Calculated properties

[HSE06 hybrid DFT] Hg3S4Sb (P-43m, cubic): average volume per atom = 28.2 A^3/atom